Simulation summary

Calculations on a surface Ru atom (bonded to 9 Ru, and to N of the adsorbate; 0.1 Å above the adsorbate-free surface's top heavy atom) beside intact adsorbed NEt3 on bare (0001)-oriented ruthenium surface (coverage 0.99 per nm²) with PBEsol ΔSCF on r2SCAN+rVV10 geometries (remark: its lab check passed, but had no case like this) yield an EB(Ru 3d5/2) (EF = 0, calibrated to one experimental line) of 279.79 eV and a Ru 3d5/2 binding energy shift relative to the substrate peak of -0.20 eV.
Calculations on a surface Ru atom (bonded to 6 Al and 4 Ru, and to F of the adsorbate; level with the adsorbate-free surface's top heavy atom; one of 4 alike) beside reacted NF3 (split into N (on Al and Ru) and 3 × F (on Al and Ru)) on bare RuAl(110) (coverage 1.00 per nm²) with PBEsol ΔSCF on r2SCAN+rVV10 geometries (remark: its lab check passed, but had no case like this; its calibration, in a metal, may not carry over; other products may be lower) yield an EB(Ru 3d5/2) (EF = 0, calibrated to one experimental line) of 278.51 eV.